Calculated properties

CCSD(T)//ωB97X-D3(BJ) predicts that the gas-phase dissociative ionization e⁻ + RhCp(C2H4) → Rh(C2H4) + Cp⁺ + 2 e⁻ (remark: not checked against measurements; some of this molecule's thresholds have a large triples correction) has a thermochemical onset at 0 K of 11.93 eV.